DFT results

| formula | space group | system | experiment | functional | remark | result |
|---|---|---|---|---|---|---|
| cubic NaBaScWO6 | F-43m | - | - | PBEsol | - | isotropic Poisson ratio (VRH) 0.268; polycrystalline longitudinal sound velocity 6.702 km s⁻¹; shear sound speed (polycrystalline) 3.776 km s⁻¹; θD from the mean sound velocity 532.2 K |
| hexagonal ordered Hf0.5Ti0.5Zn2Al | P-6m2 | - | - | BEEF-vdW | - | E_form -0.03 eV atom⁻¹ |
| tetragonal Zr2Pt2GaSb | I-42d | uniaxial strain ε = +1.6% along [110] | - | PBEsol | - | wavenumber of the lowest-lying optical phonon at the Brillouin zone centre (negative if imaginary) 95.79 cm^-1 |
| tetragonal Cs4RbAgO2Te | P4/mmm | - | - | r²SCAN | - | E_form -1.12 eV atom⁻¹ |
| La3SnO | Pm-3m | -0.8% biaxial strain in the (001) plane | - | SevenNet-0 (machine-learned potential) | - | volume per atom 25.9 Å³/atom |
| SrLa2SnO6 | R3 | - | - | SCAN+rVV10 | - | E_form -3.13 eV atom⁻¹ |
| A15 Nb3Pt | - | - | - | HSE06 | - | average DOS within approximately ±0.2 eV of the Fermi level 0.858 states/eV per atom |
| trigonal Al6NP5 | P3m1 | - | - | PBEsol | - | stiffness matrix element C13 54.06 GPa; stiffness matrix element C33 194.3 GPa; stiffness matrix element C44 39.62 GPa; isotropic Poisson ratio (VRH) 0.309; Vickers hardness HV from an empirical formula 6.180 GPa; polycrystalline longitudinal sound velocity 7.777 km s⁻¹ |
| triclinic CuCd2As2O8 | P-1 | - | - | r2SCAN+rVV10 | doubtful | directionally averaged hole effective mass (harmonic mean) 2.853 m₀ |
| hexagonal ScCu3 | P63/mmc | at the lattice parameters of ScRh3 | - | r²SCAN | - | average nearest-neighbor distance 2.594 Å; Cu-site bond length averaged over the 12 nearest neighbours 2.748 Å |
| trigonal Sn2PtTe6 | P-3m1 | - | - | LDA | - | volume per atom 27.2 Å³/atom |
| Sr4Mg2BiAsSb2 | Pm | - | - | PBEsol | - | bulk modulus 33 GPa |
| rhombohedral Ti2Ru3P2 | R3m | - | - | r²SCAN | - | directionally averaged hole effective mass (harmonic mean) 0.339 m₀ |
| hexagonal ordered ZrSb0.5P0.5 | P63/mmc | - | - | PBEsol | - | volume per atom 20.6 Å³/atom |
| orthorhombic Si4C3Ge | Pmm2 | -1% equibiaxial strain in (001) | - | r2SCAN+SOC | - | volume per atom 12.2 Å³/atom |
| K2BeGeTe4 | I-4 | - | - | PET-OMat-S (machine-learned potential) | - | bulk modulus 20 GPa |
| orthorhombic NbMoPt4 | Pmmm | - | - | r2SCAN+SOC | - | average DOS within approximately ±0.2 eV of the Fermi level 0.564 states/eV per atom |
| RbPSe3 | Immm | - | - | r²SCAN | - | E_form -0.65 eV atom⁻¹ |
| monoclinic CdMgZnSSe2 | Cc | +1.5% uniaxial deformation along [010], cell otherwise fixed | - | MACE-MPA-0 (machine-learned potential) | - | strain energy 1.403 meV/atom; uniaxial stress (+ tensile, − compressive) 1.159 GPa |
| CuPt-ordered GaP0.5As0.5 | - | -0.5% equibiaxial strain in (0001) | GaP0.5As0.5 (alloy, F-43m): smallest direct gap 2.04 eV (polycrystal, 1e+17 carriers per cm³, 300 K, electroreflectance) | HSE06 | - | theoretical Eg (direct) 1.948 eV |
| K3AuS2 | R-3c | - | - | r²SCAN | - | theoretical density 3.315 g/cm^3; average nearest-neighbor distance 2.769 Å; lattice parameter a 8.622 Å; lattice parameter c 17.66 Å; mean nearest-neighbor distance dNN(S) 2.317 Å |
| tetragonal Ta3In | P4/mmm | - | - | r²SCAN | without LO-TO splitting | highest Γ-point phonon frequency 184 cm^-1 |
| rhombohedral ordered Si0.5Ge0.125Sn0.375 | R3m | +1% equibiaxial strain in (0001) | - | HSE06 | - | volume per atom 26.0 Å³/atom |
| orthorhombic MnTe | Cmc21 | +2.4% uniaxial deformation along [100], cell otherwise fixed | - | PBEsol+SOC | - | magnetization M 0.00 Bohr magnetons per atom |